Ag2InAlTe4 (I-4), Sn on In's site, in the growth that favours it most
functional: r2SCAN+rVV10 with HSE06 band edges
defect formation energy with E_F halfway between the VBM and CBM: 0.69 eV

Ta2PtSe2S4 (No. 12)
functional: r2SCAN+rVV10
Fermi-level density of states g(E_F) in the presence of SOC: 0.13 per eV per atom

ordered ZnGeAs0.5P1.5 (001) surface (No. 5), a half layer of As termination above Zn, from the bulk band edges
functional: DFT-r2SCAN
EA: 3.38 eV

Ni0.25Fe0.75MoO4 (No. 13), disordered solid solution
functional: r2SCAN+U
E_f: -1.82 eV atom⁻¹

strontium thioaluminate (No. 70), F-for-S substitution (FS), 32h site at (0.01, 0.35, 0.5)
functional: r2SCAN with HSE06 band edges
PL FWHM (300 K, hole capture, initial charge -1): 0.71 eV

Mn2Ga5 (No. 127), neutral Ga vacancy defect (VGa), Wyckoff 2c, x = 0, y = 0.5, z = 0.5, gallium-rich
functional: DFT-r2SCAN
ΔE_f: 0.91 eV

Cs2Te2 (010) surface (No. 55), Cs termination above Te, from the bulk band edges
functional: r2SCAN+rVV10
EA: 1.66 eV

Tb3Al2 (001) surface (No. 136), Al termination above Tb
functional: DFT-r2SCAN
work function: 3.29 eV

4H-silicon carbide (No. 186), complex formed by an interstitial F atom and a Si vacancy defect (F_i–v_Si)
functional: DFT-r2SCAN
remark: v_Si–F_i can rearrange into a lower defect; v_Si can rearrange into a lower defect
pair binding energy for v_Si^{-1} + F_i^{+1} ⇌ (v_Si–F_i)^{0} (positive if bound): 4.61 eV
pair binding energy for v_Si^{0} + F_i^{-1} ⇌ (v_Si–F_i)^{-1} (positive if bound): 3.25 eV
pair binding energy for v_Si^{-1} + F_i^{-1} ⇌ (v_Si–F_i)^{-2} (positive if bound): 2.00 eV
pair binding energy for v_Si^{-2} + F_i^{-1} ⇌ (v_Si–F_i)^{-3} (positive if bound): 1.46 eV

cubic yttria, O vacancy defect (VO)
functional: DFT-r2SCAN
(+2/+1) defect level above the top of the valence band: 2.26 eV
(+1/0) defect level above the top of the valence band: 3.48 eV
(0/-1) defect level above the top of the valence band: 4.55 eV

Ba2Ta6O15(TeO3)2 (C2/m), (111) surface, ending in O over O, Te, O, Ba and O, from the bulk band edges
functional: DFT-r2SCAN
EA: 4.02 eV

CaMg3SiN4 (No. 88), Li-for-Ca substitution (LiCa)
functional: DD-RSH-CAM
remark: further charges may be stable
(0/-1) defect level above the top of the valence band: 0.98 eV
(0/-1) defect level below the bottom of the conduction band: 3.37 eV